r2SCAN meta-GGA predicts that ZrPdGa2 (space group Cmcm) has a magnetization M of 0.0 μB per atom. r2SCAN meta-GGA gives Bi1 Ni6 Y12 (space group Im-3, No. 204) (remark: the magnetic order is undecided) a maximum on-site magnetic moment of 0.07 Bohr magnetons, a μ_0M of 0.04 T, a magnitude of the spin polarisation P at the Fermi energy of 21 % and an energy gain of the FM state over the most stable alternative spin configuration of 4 meV per magnetic atom.